{"compound": "Pca21 HfO2(110)/P21/c La2SiO5(10-1) interface", "method": "r2SCAN+rVV10 with HSE06 band edges", "valence offset (film less substrate) [eV]": -0.02, "conduction offset (film less substrate) [eV]": -0.22}
{"compound": "R-3c TeO3(01-12)/Pca21 ZrO2(100) interface", "method": "r2SCAN+rVV10 with HSE06 band edges", "valence offset (film less substrate) [eV]": -1.44, "conduction offset (film less substrate) [eV]": -3.80}
{"compound": "F-43m InSb(111)A/R-3m Sr3V2O8(0001) interface", "method": "r2SCAN+rVV10 with HSE06 band edges", "valence offset (film less substrate) [eV]": 3.27, "conduction offset (film less substrate) [eV]": -1.87}
{"compound": "P43212 ZnP2(001)/P212121 ZnO2H2(101) interface", "method": "r2SCAN+rVV10 with HSE06 band edges", "valence offset (film less substrate) [eV]": 2.75, "conduction offset (film less substrate) [eV]": -0.05}
{"compound": "Fm-3m HfO2(111)/Fm-3m PbS(100) interface", "method": "r2SCAN+rVV10 with HSE06 band edges", "valence offset (film less substrate) [eV]": -2.78}
{"compound": "P63/mmc Li3As(0001)/Fm-3m ZrO2(111) interface", "method": "r2SCAN+rVV10 with HSE06 band edges", "valence offset (film less substrate) [eV]": 4.52, "conduction offset (film less substrate) [eV]": 0.60}
{"compound": "R-3m CdCN2(01-12)/P63/m LaBr3(10-11) interface", "method": "r2SCAN+rVV10 with HSE06 band edges", "valence offset (film less substrate) [eV]": 1.18, "conduction offset (film less substrate) [eV]": 0.37}
{"compound": "P-3m1 SrZn2P2(0001)/Fm-3m Mg2Ge(111) interface", "method": "r2SCAN+rVV10 with HSE06 band edges", "valence offset (film less substrate) [eV]": -0.50, "conduction offset (film less substrate) [eV]": 0.52}
{"compound": "P-1 HfZrO4(101) [baddeleyite (-101)]/Fmmm Rb2P3(111) interface", "method": "r2SCAN+rVV10 with HSE06 band edges", "valence offset (film less substrate) [eV]": -3.47, "conduction offset (film less substrate) [eV]": 0.54}
{"compound": "R-3c Fe2O3(01-12)/P63/mmc MoS2(0001) interface", "method": "r2SCAN+rVV10 with HSE06 band edges", "valence offset (film less substrate) [eV]": -0.99, "conduction offset (film less substrate) [eV]": 1.01}
{"compound": "Pnma Ca2Sn(100) on Cmc21 Ge2ON2(010)", "method": "r2SCAN+rVV10 with HSE06 band edges", "valence offset (film less substrate) [eV]": 4.36, "conduction offset (film less substrate) [eV]": 0.28}
{"compound": "F-43m AlAs(111)A/F-43m GaAs(111)B interface, coincidence cell 3", "method": "r2SCAN+rVV10 with HSE06 band edges", "remark": "not checked against measurements", "valence offset (film less substrate) [eV]": -0.65, "conduction offset (film less substrate) [eV]": 0.03, "lab value": "the interface of GaAs with AlAs: valence band offset 0.55 eV (GaAs's edge is the higher, (110) face, AlAs grown on GaAs, XPS), conduction band offset 0.29 eV (AlAs's edge is the higher, 300 K)"}
{"compound": "I-42d CuInSe2(110)/P-4m2 Ga2AsP(112) [zincblende (110)] interface, coincidence cell 2", "method": "r2SCAN+rVV10 with dielectric-dependent hybrid r2SCAN band edges", "remark": "not checked against measurements", "valence offset (film less substrate) [eV]": -0.02, "conduction offset (film less substrate) [eV]": -1.09}
{"compound": "I41/a BaMoO4(101)/R3m InSe(0001) interface", "method": "r2SCAN+rVV10 with HSE06 band edges", "valence offset (film less substrate) [eV]": -1.08, "conduction offset (film less substrate) [eV]": 3.32}
{"compound": "Pnma LaScO3(100) on P-4m2 AlInP2(112) [zincblende (110)]", "method": "r2SCAN+rVV10 with HSE06 band edges", "valence offset (film less substrate) [eV]": -2.53, "conduction offset (film less substrate) [eV]": 1.12}
{"compound": "P213 FeSi(100)/Ia-3 In2O3(100) interface", "method": "r2SCAN+rVV10 with HSE06 band edges", "valence offset (film less substrate) [eV]": 2.44, "conduction offset (film less substrate) [eV]": 1.30}